At the HSE06 level, the complex formed by hafnium-site zirconium and an oxygen vacancy in monoclinic HfO2 in No. 14 (O site, CN = 4 (Hf), d_avg = 2.20 Å, M = 0 μB (q = 0), 1 μB (q = -1)) (remark: the host also self-traps holes; such values missed their lab check) shows an emission width at 0 K (hole capture at charge -1) of 0.48 eV.